Computed values

Compound	Space group	Case	Theory	Remark	Result
Al3N2P	Cm	-	GW (G0W0@r2SCAN)	-	computed largest Eg near the Fermi energy 1.453 eV; computed E_gap (HOMO-LUMO) 1.453 eV
Zn5CdS3Se3	Cm	Al_Zn (site 3 of 5), 1 in 15	r2SCAN+D4	-	substitutional energy 1.18 eV
AlIn3N3As	P3m1	As_In× (site 2 of 3), 32-atom cell	r2SCAN+SOC	-	mean density of states in a window of roughly ±0.4 eV centred on EF 0.077 states/eV per atom
Ba2MgMoO6	Fm-3m	Sb substituting for Mg, 1 in 4	BLYP	doubtful: it includes the strain energy of another functional's geometry	substitutional energy 7.97 eV
Ni3AuSn2Sb	P1	-	r2SCAN+rVV10	-	mean density of states in a window of roughly ±0.4 eV centred on EF 0.466 states/eV per atom
Co2FeAl	Fm-3m	Li substituting for Co, 25% Li	TM	-	mean density of states in a window of roughly ±0.4 eV centred on EF 0.428 states/eV per atom; degree of spin polarisation around EF -4.81 %; total spin moment per cell 8.328 Bohr magnetons; largest local magnetic moment (spin contribution) 2.672 Bohr magnetons
GaNi2Co5	Amm2	Ni_Co× (site 1 of 3), 32-atom cell	r2SCAN+rVV10	-	mean density of states in a window of roughly ±0.4 eV centred on EF 0.803 states/eV per atom; degree of spin polarisation around EF -61.08 %; total spin moment per cell 38.3 Bohr magnetons; largest local magnetic moment (spin contribution) 1.982 Bohr magnetons
AuPd9Ta2	P4/mmm	V_Pd× (site 1 of 4), 24-atom cell, from the pure elements	DFT-PBEsol	doubtful	energy of formation 1.56 eV
NbMo2VO8	Cmmm	-	DFT-HSE06	not the ground state	mean density of states in a window of roughly ±0.4 eV centred on EF 0.124 states/eV per atom; degree of spin polarisation around EF -4.44 %; largest local magnetic moment (spin contribution) 1.496 Bohr magnetons
Cu5Pd6Ge	Cmmm	-	DFT-r2SCAN	-	mean density of states in a window of roughly ±0.4 eV centred on EF 0.267 states/eV per atom
ZnPd3La2Ge4	P-4m2	V_Pd× (4-fold site), 30-atom cell, from the pure elements	DFT-r2SCAN	-	energy of formation 1.86 eV
Ge2Si9C	Cm	neutral Ge interstitial, 36-atom cell	mBJ	-	computed largest Eg near the Fermi energy 0.337 eV; computed E_gap (HOMO-LUMO) 0.267 eV
Sc2RuZn2	I4/mmm	(110) surface, 4.5 Å film	HISS	-	work function Φ 4.19 eV
NiRu2Mo	-	film with its surfaces parallel to the (100) planes, about 8 Å thick ({11-20} on the underlying hexagonal axes), with Cu for the outermost Ni	DFT-PBEsol	-	mean density of states in a window of roughly ±0.2 eV centred on EF 1.112 states/eV per atom
W6V2CN7	P3m1	S_N (site 3 of 7), 14.3% S	DFT-HSE06	-	mean density of states in a window of roughly ±0.4 eV centred on EF 0.335 states/eV per atom
Ta2IrAl3	P63/mmc	(10-10) surface, 13.3 Å film	HSEsol+SOC	-	mean density of states in a window of roughly ±0.2 eV centred on EF 0.365 states/eV per atom